alpha-quartz silicon dioxide (P3221, #154), Sn-Sn pair (Sn(Si)–Sn(Si)), charge -1, spin 1/2, about C1 symmetry, nucleus: Si with 4 O at 1.59 to 1.62 Å, 4.89 Å from the atom with the most spin by HSE06 hybrid DFT (remark: a lower, rearranged state exists; the isotropic part lacks core polarization) -> isotropic ²⁹Si hyperfine coupling a -22.4 MHz, axial ²⁹Si hyperfine coupling b (A∥ = a + 2b) -1.40 MHz
amorphous Ga-Zn oxide (Ga:Zn = 1:1), Ga atom (with a share of the trapped electrons; neighbours O at 1.90, 1.91 and 1.91 Å; nearest metal Ga at 2.54 Å; 1.88 Å from the defect) at an O vacancy (charge 0; the missing O was bonded to 3 Ga; nearest metals Ga at 1.5 Å, Ga at 1.9 Å, Ga at 2.1 Å, Zn at 3.2 Å and Zn at 3.6 Å) by r2SCAN meta-GGA (remark: a learned potential made the glass; includes a lasting rearrangement of the glass) -> gain of s electrons in the atom's sphere (relative to the same atom without the defect) 0.12
Ta substituting for Si at the Σ5 (310)[001] symmetric tilt grain boundary in fluorite NiSi2, solute swapped for a Si atom 1.2 Å from the plane of the boundary, one per 0.92 nm² of boundary area by r2SCAN meta-GGA (remark: not checked against measurements) -> segregation energy from its most stable form, off the lattice sites beside an empty Si site, in bulk NiSi2 (negative if bound) -0.33 eV
diamond cubic elemental silicon (Fd-3m, #227), substitutional Cl atom (Cl(Si)), charge 0, spin 1/2, about C1 symmetry, nucleus: Si with 3 Si at 2.31 Å, 4.35 Å from the atom with the most spin by HSE06 hybrid DFT (remark: may be spin-contaminated) -> net spin on the atom (in its Voronoi cell) -0.386 electrons, net s spin on the atom (in its PAW sphere) -0.015 electrons, net p spin on the atom (in its PAW sphere) -0.141 electrons, net d spin on the atom (in its PAW sphere) 0.001 electrons
Si–H bond oxidation in Si(OH)3-H by aqueous H2SO5, microsolvated by 3 additional waters, 1 M etchant with its components preassociated, oxidation via a stepwise route by ωB97M-V/C-PCM//B3LYP-D4 (remark: this method missed its lab check) -> Gibbs energy barrier at 25 °C (largest rise from the reactants or any minimum reached first) 100.6 kJ/mol, log10 of the Eyring rate per bond in s⁻¹ (25 °C, 1 mol/L of preassociated etchant) -4.8
aminated m-HfO2(001) carrying 3.8 μ2-NH2 and 3.8 μ2-OH per nm², band of the scissor of NH2 bonded to two Hf (one mode per cell) at the reacting site after the step N-H* + MoO2Cl2 → N-MoO2Cl* + HCl, slab model with a cell area of 1.1 nm² by DFT (PBEsol) (remark: not checked against measurements; the product may have lower forms; rough, from few k-points) -> infrared intensity (per cell, summed over both in-plane directions) 21 km/mol
GaP(110) clean surface, neutral Mg atom on Ga's site, 1.25 nm² simulation cell by r2SCAN+rVV10 -> Bader charge of the Mg atom (in the top atomic layer) 1.58 e, Bader charge of the Mg atom (in the second atomic layer) 1.61 e, Bader charge of the Mg atom (in the third atomic layer) 1.61 e, Bader charge of the Mg atom (in the fourth atomic layer) 1.61 e, Bader charge of the Mg atom (in the sixth atomic layer) 1.61 e
α-quartz germanium oxide (P3121, #152), H-Al pair (H(i)–Al(Ge)), charge 0, C1 symmetry, local vibrational mode: the highest of 6, mainly a stretch of O-H by r2SCAN meta-GGA -> harmonic wavenumber 3440 cm-1, harmonic wavenumber (D in place of the defect's H) 2506 cm-1, harmonic wavenumber (¹⁸O in place of ¹⁶O at an O 0.98 Å from the defect's H) 3429 cm-1